Formula	Space group	Case	Method	Result
Zn<sub>5</sub>S<sub>2</sub>Se<sub>2</sub>Te	R3m	+3% biaxial strain in the (10-10) plane	Stillinger-Weber (force field)	E<sub>strain</sub> 17.61 meV atom⁻¹; average of the two in-plane principal stresses (tension taken as positive) 3.940 GPa
chalcopyrite BeSnAs<sub>2</sub>	-	-	PBEsol	C33 108.1 GPa; C44 52.44 GPa; Poisson's ratio (Voigt–Reuss–Hill average) 0.238; aggregate compressional wave velocity V<sub>P</sub> 4.856 km/s; transverse elastic wave velocity in the polycrystal 2.849 km/s; elastic-constant Debye temperature T<sub>D</sub> 335.7 K
Sr<sub>2</sub>Cu<sub>3</sub>Ge	R-3m	-	HISS	theoretical energy gap 0.00 eV
Ti3TaSn2	P-3m1	-	r²SCAN	average volume per atom 18.1 Å^3/atom